| compound | space group | system | method | result |
|---|---|---|---|---|
| isolated Sc atom on defective free-standing ML 1T-HfS2 (one V_S, upper S sublayer) | - | relaxed adsorption configuration, approached from below | r²SCAN+rVV10 | q_Bader(Sc) 1.52 e; minimum Sc–S separation 2.40 Å; minimum Sc–Hf separation 3.17 Å |
| W2C | P-31m | Sc on W's site | r²SCAN | Sc Bader charge 1.55 e; magnetic moment on the Sc atom 0 μ_B; Ω_rel 3.0 Å^3; nearest Sc–C separation 2.16 Å |